First-principles data

ordered AlP$_{0.75}$As$_{0.25}$ (Cm) was studied in PET-OMat-S (machine-learned potential) (remark: without LO-TO splitting), where its highest-frequency Γ mode without LO–TO splitting equals 424 1/cm. Within TASK, ordered ZnTe$_{0.5}$S$_{0.25}$Se$_{0.25}$ (Amm2) (at a pressure of 4 GPa) is found to have a hole effective mass (harmonic mean over directions) of 0.303 m_0.